Q: What does MS2 give for a neutral vacant Pb site (Va_Pb) in Pb₂SnSe₂Te in P3̄m1, #164 (24 atoms/cell)?
A: The computed widest gap near the Fermi level is 0.234 eV and the computed gap between filled and empty levels is 0.234 eV.

Q: What does HSE06 give for the (010) surface of Na2TiNi2S4 in C2/m (3.5 Å film) (remark: doubtful: it includes the strain energy of another functional's geometry)?
A: The surface energy is 0.17 J/m².

Q: What does PET-OMat-S+D3(BJ) (machine-learned potential) give for As substituting for Se (site 5 of 5) in In3Ga5Se5S3 in P3m1 (1 in 15)?
A: The substitution energy is 1.77 eV.

Task: estimate the HISS result for the (11-20) surface of Sc3HfSn2C2 in P3m1 (5.0 Å film).
Answer: work function 3.19 eV